First-principles data

We ran r2SCAN, of the electrons alone, at long wavelengths on NaAcTi2O6 (Amm2) and found that its refractive index is 2.346 and its birefringence is 0.020.
We ran r2SCAN, of the electrons alone, at long wavelengths on TiSiO4 (I-4) and found that its refractive index is 1.578 and its birefringence is 0.003.
We ran r2SCAN, of the electrons alone, at long wavelengths on AgScS2 (R3m) and found that its refractive index is 2.728 and its birefringence is 0.082.
When Na4Nb3SbO12 (R-3) is calculated with r2SCAN, of the electrons alone, at long wavelengths, the refractive index is 2.210 and the birefringence is 0.008.
We ran PBEsol, of the electrons alone, at long wavelengths on NaN3 (I4/mcm) and found that its refractive index is 1.689 and its birefringence is 0.317. Experimentally, NaN3 (R-3m) has a refractive index of 1.38 (in the basal plane) and a size of the birefringence of 0.36 (at 589 nm).
We ran r2SCAN, of the electrons alone, at long wavelengths on Ba2ZnTeO6 (C2/m) and found that its refractive index is 1.990 and its birefringence is 0.016.
When LiCa2AsO (Ima2) is calculated with r2SCAN, of the electrons alone, at long wavelengths, the refractive index is 2.571 and the birefringence is 0.090.
When BaZn2P2 (I4/mmm) is calculated with r2SCAN, of the electrons alone, at long wavelengths, the refractive index is 3.260 and the birefringence is 0.262.
When Zn3In2Ge3N8 (Pc) is calculated with r2SCAN, of the electrons alone, at long wavelengths, the refractive index is 2.466 and the birefringence is 0.031.
When NdTaO4 (P21/c) is calculated with r2SCAN, of the electrons alone, at long wavelengths, the refractive index is 2.159 and the birefringence is 0.046.
When Mg2TaN3 (Imm2) is calculated with r2SCAN, of the electrons alone, at long wavelengths, the refractive index is 2.703 and the birefringence is 0.520.
We ran r2SCAN, of the electrons alone, at long wavelengths on ferroelectric NaNO2 and found that its refractive index is 1.479 and its birefringence is 0.289. Experiment gives it a refractive index of 1.344 (single crystal, least principal value, typical value).